Simulation summary

With HISS, we obtain for P on Si's site with added H near the interface of HfO2/SiO2 on Si(001) (3.1 Å into the Si from interface 1, the upper (001) face of Si against SiO2) (remark: one site in one model; not checked against measurements) an E_bind of H (isolated-atom reference, positive = stable against loss of the atom), same charge +1 with and without the atom of 0.81 eV.
With HISS, we obtain for substitutional carbon on the oxygen site with additional hydrogen in the vicinity of the amorphous Al₂O₃/bixbyite In₂O₃(001) interface (at a depth of 0.4 Å in amorphous Al₂O₃ from interface 1) (remark: one site in one model; the defect moves or rebonds away from this site; the passivant doesn't stay bonded at the defect; a nearby site is lower; a lower state of another sort isn't counted; includes a wider rearrangement of the stack; an unsure charge correction; its depth differs with its charge; not checked against measurements) an energy gained by binding a free H atom with the Fermi level at the top of the valence band of bixbyite In₂O₃ of 6.06 eV and a hydrogen binding energy referenced to the isolated atom (Fermi energy at the center of the bixbyite In₂O₃ bandgap, positive if favorable) of 4.29 eV.